Bi1 Ga1 Hf2 Pt2 (#122) by r²SCAN shifted to the HSE06 gap + spin-orbit coupling => n(E ⊥ c) at 589 nm 5.20, nc(589 nm) 5.29
β′-lithium nickel phosphate by r²SCAN+U shifted to the HSE06 gap => direct absorption onset at α = 1 μm⁻¹ 5.55 eV, calculated excess of the optical onset over the energy gap 0.47 eV, direct absorption onset at α = 10 μm⁻¹ 6.03 eV, direct optical absorption coefficient α at λ = 589 nm 0.00 per μm, η_max of an ideal 0.5 μm thick solar cell (direct transitions only) 0.0 %